Relaxed structures from a DFT study of interstitial Na at the Zn core of the 30° Shockley partial in ZnTe (F-43m)

They can include metastable forms and reference structures, such as a clean host or a free molecule. Learned potentials proposed many of the starting structures, and made any amorphous part.

The defect in the dipole's cell (NaTe288Zn288, charge +1), relaxed in r2SCAN:
577
Lattice="23.1802 -21.2111 1.0321 21.8721 21.2111 -1.1864 0 0 17.2967" pbc="T T T"
Te 11.877 10.099 -0.56
Zn 29.389 11.082 -0.532
Te 29.391 13.7 -0.495
Te 16.929 6.584 -0.384
Zn 26.924 7.537 -0.413
Te 19.41 10.125 -0.38
Te 26.908 10.167 -0.433
Zn 14.383 10.974 -0.446
Zn 21.907 11.018 -0.377
Te 14.411 13.655 -0.439
Te 21.92 13.666 -0.355
Zn 16.929 14.526 -0.365
Zn 24.421 14.568 -0.387
Zn 24.513 3.986 -0.264
Te 24.454 6.624 -0.347
Zn 19.422 7.471 -0.348
Te 24.458 17.21 -0.315
Zn 19.506 18.092 -0.267
Te 22.052 3.082 -0.236
Zn 22.234 0.442 -0.063
Zn 29.652 0.534 -0.123
Te 19.775 -0.452 -0.043
Te 27.243 -0.449 -0.045
Zn 14.736 0.34 0.004
Te 24.929 -3.978 0.125
Zn 19.899 -3.093 0.113
Zn 27.406 -3.101 0.134
Te 17.429 -3.98 0.172
Te 15.01 -7.508 0.349
Te 30.056 -7.499 0.295
Te 32.591 -3.912 0.302
Zn 32.565 -6.639 0.387
Zn 12.474 -3.076 0.352
Zn 10.017 -6.621 0.585
Te 10.001 -4.02 0.639
Zn 35.177 -3.153 0.564
Te 40.156 -4.02 0.745
Zn 5.091 -3.088 0.806
Te 42.815 -0.461 0.896
Te 5.177 -0.442 0.927
Te 35.364 -0.381 0.861
Zn 40.369 0.468 0.949
Zn 2.734 0.457 1.026
Te 40.55 3.105 1.168
Zn 5.519 3.965 1.278
Zn 35.698 4.117 1.313
Zn 33.123 0.828 1.389
Te 35.68 6.721 1.392
Zn 8.107 7.446 1.489
Te 10.69 2.968 1.569
Te 33.168 3.351 1.571
Zn 30.651 7.602 1.607
Te 30.651 10.215 1.616
Zn 13.172 3.889 1.725
Te 13.153 6.565 1.679
Te 28.194 6.658 1.745
Te 15.649 10.114 1.725
Zn 25.652 11.048 1.737
Zn 28.154 14.589 1.682
Zn 28.219 4.034 1.822
Te 20.7 6.608 1.824
Zn 15.651 7.445 1.763
Zn 23.183 7.502 1.812
Te 23.164 10.144 1.783
Zn 18.151 10.995 1.778
Te 18.172 13.655 1.796
Te 25.659 13.683 1.764
Zn 20.681 14.546 1.812
Te 18.287 3.071 1.885
Te 25.783 3.091 1.91
Zn 20.763 3.96 1.908
Te 20.727 17.197 1.884
Zn 23.239 18.106 1.86
Zn 11.173 0.296 1.982
Te 23.511 -0.45 2.116
Te 30.975 -0.441 2.112
Zn 18.501 0.43 2.104
Zn 25.964 0.458 2.098
Te 16.055 -0.471 2.173
Te 26.153 -18.105 2.281
Zn 21.194 -17.206 2.304
Te 21.175 -3.976 2.284
Zn 16.168 -3.105 2.339
Zn 23.651 -3.094 2.275
Te 21.251 -14.563 2.385
Te 28.753 -14.583 2.407
Zn 23.762 -13.684 2.372
Te 23.772 -11.033 2.398
Zn 26.277 -10.173 2.422
Zn 18.787 -10.133 2.43
Te 18.753 -7.498 2.411
Te 26.258 -7.513 2.389
Zn 28.762 -6.684 2.443
Zn 21.24 -6.619 2.367
Te 28.66 -4.003 2.351
Zn 31.119 -3.214 2.377
Zn 16.315 -13.633 2.467
Te 31.298 -11.082 2.515
Te 16.292 -11.012 2.506
Zn 13.757 -6.639 2.527
Te 13.717 -4.026 2.481
Zn 33.808 -10.232 2.618
Te 33.822 -7.534 2.566
Zn 11.28 -10.132 2.673
Te 11.268 -7.519 2.719
Zn 36.333 -6.694 2.745
Te 36.371 -3.985 2.818
Zn 8.808 -3.099 2.844
Te 6.304 -3.996 2.943
Zn 38.938 -3.117 2.91
Na 33.723 -1.797 2.95
Te 8.86 -0.476 3.082
Te 39.082 -0.457 3.089
Zn 6.439 0.477 3.082
Zn 36.669 0.532 3.126
Zn 44.073 0.456 3.072
Te 1.473 -0.45 3.172
Zn 39.358 4.027 3.345
Te 6.777 3.105 3.445
Te 36.839 3.139 3.456
Zn 9.368 3.908 3.643
Zn 34.43 7.594 3.58
Te 9.352 6.581 3.676
Zn 31.874 4.146 3.786
Te 31.926 6.743 3.752
Zn 11.874 7.419 3.824
Te 11.881 10.108 3.772
Zn 29.389 11.083 3.793
Te 29.39 13.701 3.83
Te 14.51 3.046 3.942
Te 16.933 6.592 3.942
Zn 26.924 7.537 3.912
Te 19.41 10.129 3.944
Te 26.908 10.167 3.891
Zn 14.386 10.978 3.876
Zn 21.907 11.02 3.947
Te 14.412 13.659 3.879
Zn 24.421 14.57 3.936
Te 29.488 3.127 3.99
Zn 16.994 3.935 4.028
Te 24.453 6.624 3.976
Zn 19.425 7.476 3.979
Te 21.92 13.667 3.968
Zn 16.931 14.527 3.958
Te 24.457 17.21 4.005
Te 22.05 3.082 4.086
Zn 24.512 3.986 4.062
Zn 19.509 18.092 4.055
Te 12.356 -0.498 4.311
Te 19.782 -0.454 4.278
Te 27.251 -0.451 4.28
Zn 14.79 0.419 4.323
Zn 22.238 0.442 4.262
Zn 29.673 0.517 4.274
Zn 24.928 -17.218 4.45
Zn 19.905 -3.095 4.438
Te 22.403 -18.109 4.457
Te 24.996 -14.567 4.531
Te 22.501 -7.501 4.534
Zn 24.993 -6.633 4.543
Te 17.438 -3.988 4.5
Te 24.929 -3.978 4.457
Zn 27.407 -3.098 4.513
Te 17.521 -14.553 4.616
Zn 20.027 -13.667 4.555
Zn 27.518 -13.71 4.572
Te 20.026 -11.027 4.587
Te 27.532 -11.046 4.591
Zn 22.525 -10.149 4.56
Te 30.041 -7.528 4.628
Zn 17.494 -6.62 4.577
Zn 12.457 -3.105 4.634
Zn 30.049 -10.214 4.674
Zn 15.041 -10.138 4.683
Te 15.015 -7.518 4.679
Zn 32.557 -6.722 4.718
Te 32.545 -3.994 4.664
Te 12.54 -11.005 4.815
Zn 10.021 -6.638 4.904
Te 10.003 -4.03 4.977
Te 40.16 -4.02 5.063
Zn 35.164 -3.267 5.097
Zn 5.092 -3.09 5.123
Te 42.811 -0.461 5.221
Te 5.183 -0.444 5.234
Te 35.376 -0.481 5.286
Zn 2.739 0.458 5.341
Zn 40.362 0.464 5.272
Zn 10.044 0.296 5.405
Te 40.547 3.102 5.492
Zn 5.535 3.96 5.619
Zn 35.688 4.12 5.648
Te 35.679 6.721 5.722
Te 10.587 2.96 5.811
Zn 8.116 7.427 5.85
Zn 33.193 0.743 5.908
Te 33.185 3.295 5.919
Zn 30.651 7.602 5.93
Te 30.651 10.214 5.938
Te 13.128 6.512 6.006
Te 15.639 10.097 6.048
Zn 28.145 14.583 6.008
Zn 13.135 3.805 6.059
Zn 28.22 4.03 6.149
Te 20.702 6.607 6.148
Te 28.194 6.656 6.068
Zn 15.625 7.421 6.088
Zn 23.184 7.501 6.136
Te 23.162 10.142 6.107
Zn 18.142 10.986 6.102
Zn 25.65 11.043 6.061
Te 18.17 13.649 6.119
Te 25.653 13.677 6.087
Zn 20.678 14.544 6.136
Te 18.295 3.07 6.213
Te 25.783 3.09 6.233
Zn 20.769 3.961 6.234
Te 20.729 17.196 6.206
Zn 23.243 18.106 6.183
Te 23.51 -0.451 6.441
Zn 18.507 0.428 6.421
Zn 25.965 0.456 6.422
Te 16.06 -0.465 6.488
Te 30.986 -0.438 6.455
Te 26.162 -18.106 6.604
Zn 21.19 -17.205 6.627
Te 21.174 -3.977 6.612
Zn 16.156 -3.103 6.649
Zn 23.649 -3.095 6.605
Te 21.25 -14.563 6.708
Te 28.758 -14.589 6.74
Zn 23.761 -13.681 6.695
Te 23.774 -11.03 6.722
Zn 26.279 -10.164 6.746
Te 18.753 -7.499 6.739
Te 26.267 -7.503 6.714
Zn 21.239 -6.62 6.694
Te 28.725 -3.975 6.682
Zn 16.314 -13.636 6.795
Te 16.292 -11.015 6.834
Zn 18.787 -10.133 6.756
Zn 13.754 -6.623 6.841
Zn 28.767 -6.649 6.774
Te 13.703 -4.01 6.798
Zn 31.217 -3.111 6.768
Te 31.3 -11.096 6.853
Te 33.822 -7.538 6.911
Zn 33.804 -10.229 6.953
Zn 11.28 -10.128 6.997
Te 11.268 -7.515 7.046
Zn 36.348 -6.73 7.086
Zn 8.767 -3.062 7.148
Te 36.429 -4.046 7.213
Zn 38.964 -3.13 7.24
Te 6.286 -4.007 7.267
Te 39.097 -0.467 7.42
Zn 6.477 0.388 7.403
Zn 44.079 0.455 7.393
Te 1.482 -0.45 7.493
Te 8.87 -0.51 7.543
Zn 36.699 0.537 7.513
Zn 39.367 4.029 7.673
Te 6.762 3.051 7.781
Te 36.85 3.147 7.783
Zn 34.427 7.596 7.906
Zn 9.354 3.774 7.989
Te 9.361 6.498 8.019
Zn 31.881 4.146 8.101
Te 31.924 6.744 8.074
Zn 11.861 7.405 8.143
Te 11.878 10.094 8.097
Zn 29.389 11.081 8.116
Zn 26.924 7.536 8.235
Te 26.907 10.166 8.214
Zn 14.386 10.96 8.206
Te 14.42 13.634 8.221
Te 29.39 13.699 8.152
Te 14.494 3.006 8.27
Te 29.491 3.127 8.313
Zn 16.967 3.922 8.342
Te 16.928 6.583 8.262
Te 24.453 6.623 8.3
Zn 19.421 7.47 8.3
Te 19.409 10.125 8.267
Zn 21.905 11.018 8.27
Te 21.919 13.666 8.292
Zn 16.932 14.521 8.284
Zn 24.42 14.569 8.26
Te 24.458 17.21 8.331
Te 22.051 3.081 8.412
Zn 24.513 3.985 8.387
Zn 19.516 18.09 8.382
Te 12.339 -0.549 8.502
Te 19.774 -0.452 8.604
Te 27.244 -0.453 8.603
Zn 22.234 0.441 8.586
Zn 29.665 0.513 8.59
Zn 14.736 0.34 8.652
Te 22.404 -18.109 8.778
Zn 24.929 -17.217 8.769
Te 17.428 -3.98 8.821
Te 24.937 -3.977 8.78
Zn 19.898 -3.093 8.763
Zn 27.421 -3.105 8.818
Te 17.525 -14.552 8.943
Te 24.995 -14.564 8.853
Zn 20.029 -13.666 8.881
Zn 27.514 -13.699 8.893
Te 20.029 -11.026 8.912
Te 27.535 -11.035 8.914
Zn 22.527 -10.148 8.885
Te 22.503 -7.501 8.859
Te 30.053 -7.503 8.948
Zn 17.49 -6.614 8.902
Zn 24.996 -6.631 8.867
Zn 30.049 -10.184 8.992
Zn 15.039 -10.131 9.006
Te 15.009 -7.509 8.998
Zn 32.556 -6.63 9.042
Te 32.578 -3.926 8.951
Zn 12.473 -3.077 8.999
Te 12.54 -11.002 9.139
Zn 10.016 -6.622 9.232
Te 10.001 -4.02 9.286
Zn 35.107 -3.142 9.328
Te 40.173 -4.026 9.397
Zn 5.091 -3.087 9.453
Te 42.821 -0.462 9.544
Te 35.349 -0.451 9.587
Te 5.177 -0.442 9.574
Zn 40.372 0.459 9.602
Zn 2.735 0.458 9.672
Te 40.554 3.1 9.818
Zn 5.52 3.967 9.926
Zn 35.689 4.12 9.976
Te 35.678 6.723 10.045
Zn 8.107 7.451 10.138
Zn 33.162 0.749 10.188
Te 10.69 2.968 10.218
Te 33.182 3.302 10.24
Te 13.153 6.563 10.33
Zn 30.65 7.601 10.251
Te 30.65 10.214 10.262
Zn 28.153 14.59 10.329
Zn 13.172 3.888 10.374
Te 28.193 6.657 10.391
Zn 15.653 7.44 10.413
Te 15.652 10.107 10.378
Te 23.163 10.145 10.431
Zn 18.153 10.992 10.427
Zn 25.651 11.048 10.383
Te 18.176 13.652 10.446
Te 25.658 13.684 10.411
Te 18.287 3.071 10.533
Zn 28.222 4.031 10.468
Te 20.699 6.608 10.472
Zn 23.182 7.502 10.459
Zn 20.683 14.545 10.461
Te 20.734 17.195 10.532
Zn 23.244 18.107 10.508
Zn 11.173 0.296 10.63
Te 25.784 3.091 10.557
Zn 20.763 3.96 10.556
Zn 25.964 0.456 10.742
Te 16.055 -0.471 10.821
Te 23.51 -0.451 10.764
Te 30.974 -0.439 10.773
Zn 18.501 0.43 10.752
Te 26.154 -18.104 10.928
Te 21.176 -3.976 10.932
Zn 23.653 -3.095 10.924
Zn 21.195 -17.205 10.952
Te 21.254 -14.563 11.033
Zn 23.764 -13.681 11.021
Te 23.777 -11.029 11.047
Te 26.27 -7.501 11.038
Zn 21.24 -6.619 11.016
Te 28.733 -3.973 11
Zn 16.167 -3.104 10.987
Te 28.754 -14.581 11.056
Zn 16.313 -13.634 11.118
Zn 26.282 -10.162 11.071
Zn 18.787 -10.132 11.079
Te 18.754 -7.498 11.059
Zn 28.771 -6.645 11.095
Te 13.716 -4.026 11.129
Zn 31.232 -3.118 11.057
Te 31.3 -11.078 11.163
Te 16.292 -11.012 11.155
Te 33.822 -7.52 11.221
Zn 13.757 -6.639 11.175
Zn 33.806 -10.213 11.27
Zn 11.279 -10.131 11.32
Te 11.267 -7.518 11.366
Zn 36.34 -6.688 11.398
Te 36.398 -4.006 11.469
Zn 8.807 -3.098 11.492
Te 6.303 -3.995 11.591
Zn 38.937 -3.128 11.556
Te 8.86 -0.476 11.73
Te 39.092 -0.464 11.742
Zn 6.439 0.478 11.73
Zn 44.08 0.457 11.718
Te 1.479 -0.45 11.82
Zn 36.673 0.521 11.759
Zn 39.362 4.028 11.993
Te 6.777 3.106 12.093
Te 36.852 3.136 12.102
Zn 34.426 7.6 12.227
Zn 9.368 3.91 12.291
Te 9.353 6.583 12.325
Zn 31.88 4.15 12.417
Te 31.924 6.748 12.397
Te 11.881 10.113 12.42
Zn 29.387 11.086 12.436
Zn 11.873 7.424 12.472
Te 26.907 10.168 12.537
Zn 14.388 10.976 12.527
Te 14.418 13.651 12.53
Te 29.389 13.704 12.477
Te 14.51 3.045 12.591
Te 29.49 3.134 12.636
Te 16.934 6.591 12.594
Te 24.453 6.625 12.623
Zn 19.426 7.475 12.628
Zn 26.923 7.538 12.556
Te 19.412 10.128 12.595
Zn 21.908 11.02 12.597
Te 21.921 13.667 12.619
Zn 16.932 14.525 12.607
Zn 24.421 14.57 12.585
Te 22.05 3.082 12.734
Zn 16.995 3.935 12.677
Zn 24.512 3.987 12.706
Te 24.458 17.211 12.656
Zn 19.516 18.091 12.703
Te 19.781 -0.453 12.926
Te 27.244 -0.45 12.927
Zn 22.238 0.443 12.908
Zn 29.665 0.52 12.895
Te 12.356 -0.498 12.959
Zn 14.79 0.419 12.972
Te 22.407 -18.107 13.104
Zn 24.932 -17.215 13.098
Te 17.438 -3.987 13.148
Te 24.94 -3.975 13.102
Zn 19.904 -3.094 13.085
Zn 27.426 -3.101 13.13
Te 25 -14.563 13.179
Zn 20.029 -13.665 13.204
Zn 27.521 -13.702 13.22
Te 20.029 -11.025 13.235
Te 27.539 -11.037 13.238
Zn 22.527 -10.147 13.208
Te 22.504 -7.499 13.182
Zn 17.494 -6.619 13.225
Zn 24.996 -6.628 13.187
Te 17.524 -14.552 13.265
Zn 30.055 -10.194 13.318
Zn 15.04 -10.136 13.331
Te 15.015 -7.516 13.326
Te 30.057 -7.508 13.271
Te 32.579 -3.921 13.268
Zn 12.456 -3.105 13.282
Zn 32.559 -6.625 13.355
Te 12.539 -10.999 13.463
Zn 10.021 -6.637 13.552
Te 10.002 -4.028 13.625
Zn 35.113 -3.14 13.608
Te 40.173 -4.022 13.707
Zn 5.093 -3.09 13.773
Te 42.824 -0.462 13.868
Te 5.185 -0.443 13.883
Te 35.353 -0.445 13.886
Zn 40.377 0.461 13.912
Zn 2.741 0.459 13.99
Zn 10.044 0.296 14.054
Te 40.556 3.101 14.137
Zn 5.536 3.963 14.267
Zn 35.692 4.126 14.283
Te 35.679 6.727 14.366
Zn 33.174 0.757 14.504
Te 10.588 2.96 14.459
Zn 8.117 7.433 14.496
Te 33.184 3.309 14.559
Zn 30.647 7.613 14.567
Te 30.65 10.223 14.584
Zn 13.135 3.806 14.707
Te 13.128 6.513 14.653
Te 28.191 6.663 14.714
Zn 15.626 7.422 14.739
Te 15.64 10.098 14.7
Zn 25.651 11.043 14.709
Te 25.653 13.677 14.736
Zn 28.145 14.584 14.657
Zn 28.216 4.038 14.785
Te 20.703 6.608 14.797
Zn 23.186 7.501 14.784
Te 23.163 10.143 14.756
Zn 18.143 10.987 14.753
Te 18.17 13.65 14.771
Zn 20.679 14.544 14.786
Zn 23.242 18.106 14.834
Te 18.296 3.07 14.862
Te 25.781 3.093 14.88
Zn 20.77 3.961 14.882
Te 20.728 17.197 14.859
Te 16.061 -0.464 15.137
Te 23.508 -0.45 15.089
Te 30.983 -0.433 15.086
Zn 18.507 0.428 15.069
Zn 25.962 0.459 15.063
Zn 23.649 -3.094 15.242
Te 26.163 -18.104 15.253
Zn 21.195 -17.204 15.275
Zn 23.764 -13.679 15.343
Zn 21.24 -6.619 15.339
Te 21.174 -3.976 15.257
Te 28.736 -3.97 15.32
Zn 16.157 -3.102 15.298
Te 21.254 -14.561 15.356
Te 28.76 -14.585 15.387
Zn 16.315 -13.633 15.44
Te 23.777 -11.027 15.369
Zn 26.282 -10.16 15.392
Zn 18.788 -10.132 15.403
Te 18.754 -7.498 15.386
Te 26.271 -7.5 15.359
Zn 28.771 -6.644 15.409
Te 13.703 -4.008 15.446
Zn 31.232 -3.11 15.366
Te 31.303 -11.088 15.498
Te 16.293 -11.012 15.481
Te 33.819 -7.515 15.542
Zn 13.755 -6.621 15.489
Zn 33.804 -10.21 15.595
Zn 11.28 -10.124 15.645
Te 11.268 -7.512 15.695
Zn 36.342 -6.704 15.716
Te 36.42 -4.014 15.748
Zn 8.768 -3.061 15.797
Te 6.286 -4.007 15.916
Zn 38.96 -3.128 15.871
Zn 44.082 0.455 16.043
Zn 36.721 0.554 15.985
Te 39.109 -0.465 16.061
Te 1.484 -0.45 16.143
Zn 6.477 0.388 16.052
Te 8.871 -0.509 16.192
Zn 39.372 4.032 16.312
Te 6.762 3.052 16.429
Te 36.857 3.148 16.415
Zn 34.43 7.601 16.549
Zn 9.354 3.775 16.637
Zn 31.871 4.177 16.717
Te 9.362 6.5 16.666
Te 31.921 6.767 16.715
Zn 11.862 7.407 16.788
Te 14.494 3.007 16.918
Te 29.488 3.145 16.957
Zn 16.968 3.923 16.991
Te 12.34 -0.549 17.151
Te 22.405 -18.108 17.428
Zn 24.93 -17.216 17.418
Te 24.996 -14.564 17.501
Zn 20.031 -13.665 17.527
Zn 27.516 -13.698 17.541
Zn 22.528 -10.148 17.531
Te 22.503 -7.501 17.506
Zn 17.491 -6.613 17.549
Zn 24.995 -6.633 17.509
Te 17.526 -14.549 17.588
Te 20.029 -11.025 17.559
Te 27.537 -11.033 17.561
Zn 30.052 -10.184 17.637
Zn 15.041 -10.128 17.653
Te 12.541 -10.998 17.786
